Task: estimate the r²SCAN+U shifted to the HSE06 gap result for tetragonal Ce2O2BrCl (space group P4mm).
Answer: refractive index in the long-wavelength limit 1.96, high-frequency dielectric constant ε∞ 3.84, 589 nm refractive index 1.99, optical birefringence (λ → ∞) 0.044, birefringence (λ = 589 nm) 0.046 and Abbe no. 43

Task: estimate the r²SCAN+U shifted to the HSE06 gap result for rhombohedral Ni3CdFr4F12 (space group R-3m).
Answer: refractive index in the long-wavelength limit 1.62, high-frequency dielectric constant ε∞ 2.62, 589 nm refractive index 1.63, optical birefringence (λ → ∞) 0.007, birefringence (λ = 589 nm) 0.008 and Abbe no. 67

Task: estimate the r²SCAN shifted to the HSE06 gap + SOC result for Bi2S3 (space group R-3m).
Answer: refractive index in the long-wavelength limit 3.86, high-frequency dielectric constant ε∞ 14.9, 589 nm refractive index 4.85, optical birefringence (λ → ∞) 0.338, birefringence (λ = 589 nm) 0.786 and photon energy at which the direct absorption coefficient reaches 1 μm⁻¹ 0.81 eV
Experimentally, Bi2S3 (orthorhombic, Pnma) has an electronic permittivity of 10.9.

Q: What does r²SCAN+rVV10 shifted to the HSE06 gap give for BiInS (space group Pnma)?
A: The refractive index in the long-wavelength limit is 3.41, the high-frequency dielectric constant ε∞ is 11.6, the 589 nm refractive index is 4.06, the optical birefringence (λ → ∞) is 0.065, the birefringence (λ = 589 nm) is 0.343 and the photon energy at which the direct absorption coefficient reaches 1 μm⁻¹ is 1.34 eV.

Q: What does r²SCAN+rVV10 shifted to the HSE06 gap give for monoclinic PuPb2CsBr8 (space group P2/m)?
A: The refractive index in the long-wavelength limit is 1.83, the high-frequency dielectric constant ε∞ is 3.36, the 589 nm refractive index is 1.87, the optical birefringence (λ → ∞) is 0.069, the birefringence (λ = 589 nm) is 0.076 and the Abbe no. is 32.

Q: What does r²SCAN shifted to the HSE06 gap give for monoclinic Ga2SrAs2 (space group P2/m)?
A: The refractive index in the long-wavelength limit is 3.37, the high-frequency dielectric constant ε∞ is 11.3, the 589 nm refractive index is 4.07, the optical birefringence (λ → ∞) is 0.069, the birefringence (λ = 589 nm) is 0.216 and the photon energy at which the direct absorption coefficient reaches 1 μm⁻¹ is 1.20 eV.

Q: What does r²SCAN shifted to the HSE06 gap give for monoclinic NbON (niobium oxynitride) (space group C2/m)?
A: The refractive index in the long-wavelength limit is 2.69, the high-frequency dielectric constant ε∞ is 7.24, the 589 nm refractive index is 2.91, the optical birefringence (λ → ∞) is 0.293, the birefringence (λ = 589 nm) is 0.405 and the Abbe no. is 8.7.

Task: estimate the r²SCAN+rVV10 shifted to the HSE06 gap result for monoclinic C10H18MnN2O8 (space group P21/c).
Answer: refractive index in the long-wavelength limit 1.62, high-frequency dielectric constant ε∞ 2.63, 589 nm refractive index 1.65, optical birefringence (λ → ∞) 0.161, birefringence (λ = 589 nm) 0.178 and Abbe no. 29